[harmonic transition-state theory on rev-vdW-DF2] reaction SiH2CH3(a) → SiHCH3(a) + H(a) on RhSi(011) in the MnP structure with Si termination (axes b < a < c) (remark: this method missed its lab check on barriers): base-10 logarithm of the forward reaction rate constant in s⁻¹ at 200 °C = 11.3, base-10 logarithm of the forward reaction rate constant in s⁻¹ at 300 °C = 11.6, base-10 logarithm of the forward reaction rate constant in s⁻¹ at 400 °C = 11.8, log10 of the backward rate constant in site⁻¹ s⁻¹ at 300 °C and unit coverages = 10.5
[B2GP-PLYP-D3(BJ)//ωB97X-D3(BJ)] gas-phase dissociative ionization e⁻ + BCl2(NMe2) → BCl2⁺ + NMe2 + 2 e⁻ (remark: not checked against measurements): thermochemical onset at 0 K = 12.65 eV
[PBEsol on HSE06 geometries] 4H-SiC (P63mc), C_i–P_Si pair, 4H polytype, charge 0, spin 1/2, on the hexagonal site of Si, about Cs symmetry, nucleus: Si with 5 C at 1.86 to 2.21 Å, 2.21 Å from the atom with the most spin, mean of 2 alike: Voronoi spin population of the atom = 0.036 electrons
[HSE06 on r2SCAN geometries] Ge (Fd-3m), knocked-on germanium atom, PKA bonded to 4 Ge, 144-atom supercell, T = 0 K, recoil about 3° off [100] and 52° from the direction to a bonded neighbor, impact parameter 1.9 Å with the Ge atom 1.5 Å ahead, single trajectory at a PKA energy of 17.2 eV (remark: not checked against measurements): highest potential energy of any trajectory frame, referenced to the ideal crystal = 15.09 eV
[DFT-r2SCAN] amorphous InGaZnO4 of low density (5.53 g/cm³), O atom (bonded to 1 In, 1 Ga and 1 Zn; 2.50 Å from the defect) at an O vacancy holding two H (charge +2; as one H on metal and a hydroxyl; the missing O was bonded to 1 In and 2 Ga; nearest metals Ga at 1.7 Å, In at 2.2 Å, Ga at 2.5 Å, Zn at 3.0 Å and Ga at 3.5 Å) (remark: such values missed their lab check; a learned potential made the glass): ¹⁷O quadrupole coupling constant (C_Q) = 5.56 MHz, asymmetry parameter η of the electric field gradient tensor = 0.50
[optB88-vdW//rev-vdW-DF2] AlH(CH3)2* → AlH(CH3)* + CH3* on Al-terminated Al3Ta(110) (remark: the same calculation in rev-vdW-DF2 missed its lab check): Ea from the adsorbed reactant = 0.53 eV, transition-state energy relative to the gas-phase reactant = -1.12 eV
[ωB97M-V//ωB97X-D3(BJ)] the gas-phase reaction HCl + Si(OSiH3)3 → H + SiCl(OSiH3)3, second reactant: a molecular model of an E′ centre, which is a threefold Si with an unpaired electron; surface modeled: silica: Eckart tunneling correction factor for the highest transition state at 100 °C = 1.1, Eckart tunneling correction factor for the highest transition state at 200 °C = 1.1, Eckart tunneling correction factor for the highest transition state at 300 °C = 1, Eckart tunneling correction factor for the highest transition state at 400 °C = 1
[LC-ωPBE-D3(BJ)/SMD//B3LYP-D4] aqueous cleavage of the Ge-Si bond of Ge(OSiH3)2(SiH3)-SiH3 (a cluster model of SiGe under its native oxide) by F⁻, 3 additional explicit water molecules, 1 M etchant, associative mechanism (remark: this method missed its lab check; the change with temperature is unreliable; B3LYP-D4 and ωB97M-V disagree, so the saddle may be misplaced; ωB97M-V's barriers for Ge and SiGe are far above those from measured etch rates): log₁₀(k_TST/s⁻¹) per bond (80 °C, [etchant] = 1 M) = -11.2
[DFT-r2SCAN] Al3Sc (Pm-3m), unsupported 1.02-nm-thick nanosheet with (100) faces, made, 5 atomic planes, Al termination on each side, ordered Cl adsorption on the top surface at 6 atoms nm⁻²: DOS at EF per conductor atom = 0.265 states/(eV atom)
[PBE0-D3(BJ)//ωB97X-D3(BJ)] gaseous RuF3(OH), name: trifluoro(hydroxo)ruthenium (remark: not checked against measurements): anion VDE = 3.95 eV
[r2SCAN+rVV10//rev-vdW-DF2] scission of surface-bound SiH3CH3 into surface-bound CH3 and SiH3 on Ru(0001) (remark: the same calculation in rev-vdW-DF2 missed its lab check; it probably has a faster way to split; only an estimate, as no saddle converged; a reactant or product has no intact minimum): transition-state energy relative to the gas-phase reactant = -2.48 eV
[DFT-HSE06] an O vacancy near the interface of monoclinic ZrO2(001) on amorphous SiO2, 5.9 Å into the monoclinic ZrO2 from interface 1, at a site bonded to 3 Zr (remark: one site in one model; one charge is only metastable; this method missed its lab check): optical charge-transition level (-1 → -2) above EV of m-ZrO2 = 5.74 eV, Franck-Condon relaxation energy in charge state -2 after the vertical transition from -1 = 0.48 eV, optical charge-transition level (-2 → -1) above EV of m-ZrO2 = 4.63 eV, Franck-Condon relaxation energy in charge state -1 after the vertical transition from -2 = 0.63 eV, configuration coordinate displacement ΔQ for the -1/-2 transition = 2.2 amu^½ Å
[PBEsol + Landauer transport] Cl substituting for Al at the (211) twin boundary in θ-CuAl2, 2.71 solute atoms per nm² (remark: the same calculation in r2SCAN missed its lab check on pure metals' clean boundaries; may include another fault beside the boundary; the solute changed the boundary's structure; may not be converged): segregation-induced change in GB specific resistance = 0.149 fΩ m², specific resistance = 1.02 fΩ m², mean reflection coefficient for electrons = 50.1 %, area-normalized Landauer conductance = 0.4930 ×10¹⁵ S/m²
[r2SCAN+rVV10] Co(CO)3(NO) on H-terminated Si0.5Ge0.5(100)-(2×1), with one H per dimer atom, non-dissociative adsorption, θ = 0.82 nm⁻² (remark: one random arrangement of the alloy): minimum nonbonded Co(ads)···H(surf) distance = 3.23 angstrom
[r2SCAN-D4//PBE0-D3(BJ)] the gas-phase reaction Pt(CO)3(CNMe) → Pt(CO)3 + CNMe, CNMe: methyl isocyanide (remark: not checked against measurements): BDE_298 = 84.6 kJ mol⁻¹
[ωB97M-V//r2SCAN+rVV10] tBuNH2 adsorbed on hydroxylated α-Al2O3(0001), with 15.3 bridging OH per nm², non-dissociative adsorption, θ = 0.73 nm⁻² (remark: not checked against measurements): adsorption energy, defined as E(adsorbate/surface) − E(surface) − E(free adsorbate) = -0.67 eV
[DFT-r2SCAN] Si dangling bond (backed by three N) near the interface of SiO2 on Si3N4 (model 2), 2.4 Å into the a-Si3N4 from interface 2 (remark: one site in one model; the same calculation in HSE06 missed its lab check): (0/-1) charge transition level above the VBM of amorphous Si3N4 = 1.97 eV
[transition-state theory on optB88-vdW//r2SCAN+rVV10] bare W(110) slab, reaction AlEt3 → AlEt2* + Et* (AlEt3 = triethylaluminium) at a full inhibitor layer of (dimethylamino)trimethylsilane (bound by SiMe3(NMe2) → SiC5H14N* + ½ H2; 2.0 per nm²), less one molecule per cell,, 10 Pa gas pressure, 1.48 nm² cell (remark: not checked against measurements; the product can fall back, so it assumes a further step that takes 1 s; with estimated vibrations): log10 of the net turnover frequency in s⁻¹ at 150 °C, neglecting competing reactions = -0.3, log10 of the net turnover frequency in s⁻¹ at 250 °C, neglecting competing reactions = -0.1, log10 of the net turnover frequency in s⁻¹ at 350 °C, neglecting competing reactions = 0.0
[r2SCAN+rVV10//rev-vdW-DF2] CCCHCHCC adsorbate on the Al/Ni-terminated NiAl(110) facet (remark: the same calculation in rev-vdW-DF2 missed its lab check): E_form using CH4 gas and H2 gas as references = 9.65 eV
[ωB97X-D3(BJ)] gas-phase adduct of Co(CH2CHCH2)(CO)2 with NH3 preceding oxidative addition to form CoH(CH2CHCH2)(NH2)(CO)2, in the singlet electronic state: entropy minus the summed entropies of the isolated reactants, all at 1 bar and 298 K = -140.2 J/(mol K), sum of Hirshfeld charges on the atoms of the first reactant = -0.22 e
[DFT-HSE06] oxygen vacancy near the a-Al2O3/a-InGa3Zn2O8 interface, at a depth of 1.9 Å in amorphous Al2O3 from interface 1, with 2 Al and 1 Ga nearest neighbors (remark: one site in one model): net spin polarization N↑ − N↓ in charge state +1 = 1 μB, minimum aluminum–aluminum separation across the vacancy in the +1 charge state = 3.15 angstrom, highest Hirshfeld atomic spin density, on Ga, q = +1 = 0.42 μB
[r2SCAN-D4//ωB97X-D3(BJ)] gas-phase negative-ion formation process WF + e⁻ → F⁻ + W (remark: not checked against measurements; a ground state's spin is unsure): thermochemical onset at 0 K = 2.14 eV
[HSE06 + Boltzmann transport with a constant mean free path] Lu4B3C4 (P-1), r²SCAN geometry, a < b < c setting (remark: the same calculation in r2SCAN missed its lab check; the mean Hall coefficient's sign depends on the scattering that is assumed; so anisotropic that a polycrystal's value can lie far from the mean): Hall carrier concentration nH at 295 K (from the magnitude of the mean RH) = 38.4 ×10²² cm⁻³, ratio of Hall mobility to mean free path (in nm) at 295 K = 0.0619 cm²/(V s)
[HSE06 on r2SCAN geometries] AlN (P63mc), IDB* inversion domain boundary on (10-10), ε∥ = −2% (biaxial, in-plane, tension positive), repeat distance 30 Å (remark: not checked against measurements): calculated band-gap shrinkage = 0.083 eV, VBM shift relative to the perfect crystal = 0.064 eV, conduction band offset relative to the perfect crystal (positive upward) = -0.019 eV, calculated energy gap Eg of the pristine crystal (no fault) = 5.758 eV
[r2SCAN+rVV10] planar-constrained hexagonal h-GaN with 29.2% of the cations replaced by Sc, fully relaxed, single Ga34Sc14N48 SQS: a lattice parameter = 3.433 angstrom, cell length c = 4.552 angstrom
[LAK on r2SCAN geometries] In2O3 (space group Ia-3) with 6.25% of the In atoms replaced by Y (1.9×10²¹ cm⁻³), periodic neutral impurity centers of point group 2, first coordination shell of 6 O, pristine r2SCAN lattice vectors, non-SOC calculation (remark: not checked against measurements; another form is close in energy, and other methods may prefer it): shift of the valence band maximum on doping, referenced to the host atomic cores = -0.035 eV, spectral weight retained by the valence band edge = 95 %, Y-projected weight of the valence-band edge = 0.3 %, dopant-induced CB edge shift (host-core reference) = 0.196 eV, spectral weight retained by the conduction band edge = 93 %, proportion of the CBM wavefunction residing on Y = 1.5 %
[HSE06 on r2SCAN+rVV10 geometries] polar Pca2₁ phase of HfO2 with 6.25 cat.% Si, (111) thin film, in-plane biaxial strain +1%, one Hf30Si2O64 quasirandom supercell, homogeneous ferroelectric switching along the polar/spacer layer-exchange path: calculated VBM–CBM gap (at the transition state) = 6.52 eV
[r2SCAN ΔSCF on r2SCAN+rVV10 geometries] clean TiN(100), O atom (in CHO2; bonded to C, and to Ti of the surface; one of 2 alike) of reacted HCOOH (split into CHO2 (on Ti) and H (on N)), at a coverage of 0.86/nm² (remark: not checked against measurements; other products may be lower): O 1s binding energy shift relative to O bonded to C in gas-phase HCOOH (work function of the adsorbate-free surface added) = -3.94 eV, O 1s XPS shift due to initial-state effects, relative to C-bound O in HCOOH vapor, after adding the work function of the surface without adsorbate = -0.43 eV, final-state term of ΔBE(O 1s) vs. O bonded to C in gas-phase HCOOH, after adding the work function Φ of the adsorbate-free surface = -3.51 eV
[DFT-r2SCAN] W(110)/m-HfO2(010)/W(110) MIM structure with 5.6 added oxygen atoms per nm², added Al atom (bonded to 6 O at 1.89 to 2.00 Å; 3.0 Å into the monoclinic HfO2(010) from the electrode's outer plane) at Al on Hf's site (3.0 Å into the monoclinic HfO2(010) from the electrode's outer plane) in a stack (remark: one small model of the interface): Bader partial charge q of aluminum (ground state) = 2.60 e, electron gain on the core-hole atom in bands within about 1 eV of the Fermi level = 0.02
[CCSD(T)//ωB97X-D3(BJ)] BCl3⁻ formation through loss of neutral NH3 in DEA to gaseous BCl3(NH3) (remark: not checked against measurements): thermochemical onset at 0 K = 0.49 eV
[r2SCAN+rVV10] clean Si(001)-2×1, calculated in a cell of four dimers, reaction SiHCl3(g) → SiHCl2* + Cl* (dissociative adsorption; the two halves go to the two atoms of one dimer) at whichever two nearby dimer atoms give the lowest path (bare Si and bare Si), 1.18 nm² cell: TS distance between the two Si atoms that become bonded = 3.05 angstrom, R(Cl-Si) in the transition-state geometry, new bond = 2.40 angstrom, TS bond length of the Si–Cl bond that is cleaved = 2.16 angstrom, lower-bound estimate of the transition structure's imaginary frequency = 83 cm^-1
[DFT-r2SCAN] Al-site vacancy at the Al/Au-terminated (10-1) facet of AuAl (P21/m), ideally cut slab, termination of lowest surface energy, bulk cell with β = 92° (remark: not checked against measurements; a lower path may exist; a lower form of the defect may exist; may depend on the cell's size; this ideal face wouldn't be stable in equilibrium): attempt frequency ν0 (Vineyard) across [010] = 2.9 THz, magnitude of the imaginary frequency at the saddle point, across [010] = 1.9 THz